Calculated properties

Compound & System & Functional & Remark & Shift of the electron barrier (positive if the effective work function rises) [eV] \\
\hline
C substituting for N in a stack of amorphous HfO$_2$ sandwiched between TiN(001) electrodes, with 5.2 nm⁻² of excess O & electrode termination layer at interface 1, bonded to 1 Hf and 5 Ti atoms, sheet density 8.6×10¹³/cm² & HSE & one site in one model; only its sign was checked against measurements & 0.09 \\